{"compound": "DyBiSe3", "space_group": "R3m", "method": "rev-vdW-DF2", "volume [Å³ per atom]": 28.4}
{"compound": "GeSi7", "space_group": "P-43m", "method": "DFT-HSE06", "volume [Å³ per atom]": 20.4}